1. aqueous Si-C bond breaking with water as the reactant (Si(OH)₃-CH₂CH₂SiH₃ cluster for SiC or SiCO), 3 further explicit waters, in pure water, an alternative to the lowest path found, dissociative path: r²SCAN-D4/SMD//B3LYP-D4 (remark: this method missed its lab check) overall free-energy barrier ΔG‡ (25 °C, largest climb from the reactants or any earlier minimum) 183.8 kJ mol⁻¹
2. Si-C bond breaking in the Si(OH)₂F-CH₂SiH₃ model cluster for SiC or SiCO (etch species: HF₂⁻, solvent: water), extra explicit waters: 3, etchant: 1 M, mechanism: associative, path: alternative to the lowest found: PBE0-D3(BJ)/SMD//B3LYP-D4 (remark: this method missed its lab check) overall free-energy barrier ΔG‡ (25 °C, largest climb from the reactants or any earlier minimum) 143.7 kJ mol⁻¹
3. oxidation of the Ge–Si bond in the SiGe cluster model GeH(SiH₃)(OH)-SiH₃ by HO₂⁻ in water, 3 more waters included explicitly, 1 mol dm⁻³ etchant, oxidation proceeds stepwise: PBE0-D3(BJ)/SMD//B3LYP-D4 (remark: this method missed its lab check; ωB97M-V's barriers for Ge and SiGe are far above those from measured etch rates) overall free-energy barrier ΔG‡ (25 °C, largest climb from the reactants or any earlier minimum) 28.6 kJ mol⁻¹, log10 of the pseudo-first-order Eyring rate constant per bond in s⁻¹ at 25 °C and 1 mol/L etchant 7.8
4. aqueous cleavage of the Si-O bond of SiF2-O in the ring SiF2O(SiH2O)4 (a cluster model of SiO2) by F⁻, 3 additional explicit H₂O, etchant at 1 mol L⁻¹, associative reaction path: r²SCAN-D4/SMD//B3LYP-D4 (remark: this method missed its lab check) overall free-energy barrier ΔG‡ (25 °C, largest climb from the reactants or any earlier minimum) 35.5 kJ mol⁻¹, log10 of the pseudo-first-order Eyring rate constant per bond in s⁻¹ at 25 °C and 1 mol/L etchant 6.6
5. neutral aqueous hydrolysis of SiCl(OH)₂-Cl at the Si–Cl bond, 3 additional explicit water molecules, pure water, associative mechanism: ωB97M-V/SMD//B3LYP-D4 (remark: this method missed its lab check) overall free-energy barrier ΔG‡ (25 °C, largest climb from the reactants or any earlier minimum) 33.8 kJ mol⁻¹, log10 of the Eyring rate constant per bond (s⁻¹) in pure water at 25 °C 6.9
6. aqueous cleavage of the Si-H bond of Si(OSiH3)(SiH3)(OH)-H (a cluster model of silicon with oxygen) by water, 3 additional explicit water molecules, pure water, associative mechanism: ωB97M-V/SMD//B3LYP-D4 (remark: this method missed its lab check) overall free-energy barrier ΔG‡ (25 °C, largest climb from the reactants or any earlier minimum) 93.6 kJ mol⁻¹, log10 of the Eyring rate constant per bond (s⁻¹) in pure water at 25 °C -3.6
7. aqueous cleavage of the Ge-N bond of Ge(OH)3-NHGeH3 (a cluster model of germanium oxynitride) by HF2⁻, extra explicit waters: 3, etchant: 1 M, mechanism: associative, path: alternative to the lowest found: ωB97M-V/C-PCM//B3LYP-D4 (remark: this method missed its lab check) overall free-energy barrier ΔG‡ (25 °C, largest climb from the reactants or any earlier minimum) 34.7 kJ mol⁻¹
8. the aqueous cleavage of the Si-Si bond of Si(OH)-Si across the dimer of a nine-atom cage cut from Si(100) and capped with H (a cluster model of silicon) by water, 3 further explicit waters, in pure water, direct path with no adduct: ωB97M-V/SMD//B3LYP-D4 (remark: this method missed its lab check; a lower path may exist) overall free-energy barrier ΔG‡ (25 °C, largest climb from the reactants or any earlier minimum) 77.8 kJ mol⁻¹, log10 of the Eyring rate constant per bond (s⁻¹) in pure water at 25 °C -0.8
9. aqueous Si(CH₂SiH₃)₂F-CH₂SiH₃ + H₃O⁺ acid hydrolysis reaction (Si–C cleavage, cluster model of SiC or SiCO), direct reaction in 1 M etchant without forming an adduct, 3 extra explicit solvent waters: r²SCAN-D4/SMD//B3LYP-D4 (remark: this method missed its lab check; probably too high, as the hydronium must stay beside the bond) overall free-energy barrier ΔG‡ (25 °C, largest climb from the reactants or any earlier minimum) 162.3 kJ mol⁻¹, log10 of the pseudo-first-order Eyring rate constant per bond in s⁻¹ at 25 °C and 1 mol/L etchant -15.6
10. the aqueous cleavage of the Si-O bond of Si(CH3)3-OSiH3 (a cluster model of a low-k organosilicate) by water (helped by NH3), 3 further explicit waters, etchant at 1 mol/L, direct path with no adduct: PBE0-D3(BJ)/SMD//B3LYP-D4 (remark: this method missed its lab check) overall free-energy barrier ΔG‡ (25 °C, largest climb from the reactants or any earlier minimum) 96.6 kJ mol⁻¹, log10 of the pseudo-first-order Eyring rate constant per bond in s⁻¹ at 25 °C and 1 mol/L etchant -4.1
11. the aqueous cleavage of the Si-Sn bond of SiH3-SnH3 (a cluster model of SiGeSn) by water, 3 further explicit waters, in pure water, direct path with no adduct: r²SCAN-D4/SMD//B3LYP-D4 (remark: this method missed its lab check) overall free-energy barrier ΔG‡ (25 °C, largest climb from the reactants or any earlier minimum) 67.0 kJ mol⁻¹, log10 of the Eyring rate constant per bond (s⁻¹) in pure water at 25 °C 1.1
12. the aqueous cleavage of the Si-N bond of Si(NH2)2(OH)-NHSiH3 (a cluster model of silicon nitride) by F⁻, 3 further explicit waters, etchant at 1 mol/L, associative path: ωB97M-V/SMD//B3LYP-D4 (remark: this method missed its lab check; ωB97M-V's Si-N barriers are far below those from measured etch rates) overall free-energy barrier ΔG‡ (25 °C, largest climb from the reactants or any earlier minimum) 71.6 kJ mol⁻¹, log10 of the pseudo-first-order Eyring rate constant per bond in s⁻¹ at 25 °C and 1 mol/L etchant 0.2, log k_2 (Eyring, per bond, k_2 in M⁻¹ s⁻¹, 25 °C, infinite dilution) 0.2